At the HSE level, the Tc_In defect in bixbyite In2O3 [Ia-3, no. 206] (on In bonded to 6 O at 2.19 Å on average, magnetization 2 μB per cell at charge +2 and 3 μB per cell at charge +1, not the lowest-energy form at charge +1) shows a transition level above valence band (+2/+1) of 1.63 eV and a transition level below conduction band (+2/+1) of 0.97 eV. At the HSE level, Cr on Al's site in InAlP2 [P-4m2] (remark: less sure for a partly filled d or f shell; a charge may not be stable; this method missed its lab check) shows a transition level above valence band (-1/-2) of 2.25 eV and a transition level below conduction band (-1/-2) of 0.02 eV. At the G0W0 from r2SCAN + r2SCAN+rVV10 relaxation energies level, Pt on In's site in In3AlAs4 [P-43m] (an ordered alloy) (remark: spin-orbit coupling matters here, and is left out; less sure for a partly filled d or f shell; a doubtful quasiparticle; not converged with the cell's size; not checked against measurements) shows a transition level above valence band (0/-1) of 0.72 eV. At the r²SCAN level, Ti on La's site in hexagonal La2O3 [P-3m1] (net spin 1 μB at charge 0 and 0 μB at charge -1, in a metastable form at charge 0) (remark: the spin is unsure; this method missed its lab check) shows a transition level above valence band (0/-1) of 3.81 eV and a transition level below conduction band (0/-1) of 0.42 eV. According to HSE, the Hf_Si–Na_i center in alpha-quartz SiO2 (total spin moment of 1 μB in the 0 charge state and 0 μB in the -1 charge state) (remark: one charge is never the lowest (negative U)) has a transition level above valence band (0/-1) of 5.83 eV and a transition level below conduction band (0/-1) of 1.99 eV. According to dielectric-dependent range-separated hybrid r2SCAN, isolated S adatom on an unsupported 1T-ZrS2 monolayer (remark: one charge is never the lowest in HSE06 (negative U); such values missed their lab check) has a transition level above valence band (0/-1) of 2.49 eV, a transition level below conduction band (0/-1) of 0.37 eV, a transition level above valence band (-1/-2) of 2.12 eV and a transition level below conduction band (-1/-2) of 0.74 eV. At the r²SCAN level, the Y_Zr–V_O center in ordered Hf0.5Zr0.5O2 [Pc, no. 7] (O site, 1 Hf + 2 Zr neighbours at a mean 2.11 Å, net moment 1 μB at charge 0 and 0 μB at charge -1, metastable form at charge -1) (remark: the pair isn't bound at some charges; this method missed its lab check) shows a transition level above valence band (0/-1) of 3.67 eV and a transition level below conduction band (0/-1) of 0.80 eV. At the HSE level, the W_i defect in ordered AlSb0.125As0.875 [F-43m, no. 216] (chemically ordered alloy) (remark: a lower state may be missing; spin-orbit coupling matters here, and is left out; less sure for a partly filled d or f shell; this method missed its lab check) shows a transition level above valence band (+2/+1) of 0.35 eV, a transition level below conduction band (+2/+1) of 1.31 eV, a transition level above valence band (+1/0) of 1.02 eV and a transition level below conduction band (+1/0) of 0.64 eV.